According to r2SCAN, the O_i–B_C pair in 4H-SiC (4H polytype, charge +1, Cs symmetry, local vibrational mode: the 4th highest of 4, in a phonon gap) has a fraction of the mode's kinetic energy localized on the defect's O atom of 0.32, a kinetic energy distribution (KED) fraction for one carbon atom in the vicinity of the defect of 0.19, a fraction of the mode's kinetic energy on a Si atom 1.76 Å from the defect's O atom of 0.07, a fraction of the mode's kinetic energy on a Si atom 1.75 Å from the defect's O atom of 0.07 and a vibration angle of the defect's O atom with respect to the c-axis of 33 degrees.
At the r2SCAN level, the V_In–Si_In pair in indium phosphide InP (charge -2, Cs symmetry, local vibrational mode: the 3rd highest of 6 found about its light atoms) (remark: further local modes may be missing) shows a fraction of the mode's kinetic energy localized on the defect's Si atom of 0.59, a squared amplitude of the normalised mass-weighted eigenvector on a P atom 2.34 Å from the defect Si, larger of 2 such values of 0.17, a lower of the kinetic energy distribution (KED) fractions for the 2 phosphorus atoms 2.34 Å from the defect's silicon of 0.16, a fraction of the mode's kinetic energy on a P atom 2.25 Å from the defect's Si atom of 0.03 and an angle between ⟨110⟩ and the displacement of the defect Si atom of 1 degrees.
According to r2SCAN, the P_Si–P_Si pair in β-Si3N4 (charge 0, Cs symmetry, local vibrational mode: the 2nd highest of 4, mostly of atoms other than the defect's P, in a phonon gap) has a KE(N)/KE(mode) for N at 1.70 Å from defect P (maximum over 3 such atoms) of 0.27, a fraction of the mode's kinetic energy on an N atom 1.70 Å from the defect's P (2nd largest fraction among 3 such atoms) of 0.25, a mode kinetic energy fraction on N at 1.70 Å from the defect P atom (3rd highest value among 3 such neighbors) of 0.11 and a fraction of the mode's kinetic energy localized on the defect's P atom of 0.02.
According to r2SCAN, Ge on Ga's site next to Li on Ga's site in wurtzite GaN (space group P63mc) (charge -1, Cs symmetry, local vibrational mode: the 7th highest of 8, in a phonon gap) has a fraction of the mode's kinetic energy localized on the defect's Li atom of 0.41, a squared amplitude of the normalised mass-weighted eigenvector on one N atom at a distance of 2.08 Å from the defect Li of 0.23, a kinetic energy distribution (KED) fraction for one germanium atom in the vicinity of the defect of 0.06, a squared amplitude of the normalised mass-weighted eigenvector on one N atom at a distance of 2.02 Å from the defect Li of 0.04 and a vibration angle of the defect's Li atom with respect to the c-axis of 65 degrees.